Calculated properties

With r2SCAN+SOC, we obtain for a neutral carbon interstitial in NbIr2Rh [P4/mmm, No. 123] (32-atom simulation cell, with respect to the elemental phases) an E_f of 1.71 eV.

Calculations on a neutral vacancy on the iridium sublattice (next to 2 Co, 8 Ir and 2 Ni) in Ir6CoNi [C2/m, No. 12] (32-atom simulation cell, with respect to the elemental phases) with GGA-PBEsol yield an E_f of 2.67 eV.

Calculations on a neutral vacancy on the titanium sublattice (site 2 of 2) in Ti4BiN2S [P-6m2, No. 187] (32-atom simulation cell, with respect to the elemental phases) with LDA (remark: doubtful: it includes the strain energy of another functional's geometry) yield an E_f of 2.38 eV.

With HSE06, we obtain for neutral palladium on the tellurium site (site 3 of 3) in Pt3PdTe8 [C2/m, No. 12] (36-atom simulation cell, with respect to the elemental phases) (remark: doubtful: it includes the strain energy of another functional's geometry) an E_f of 0.62 eV.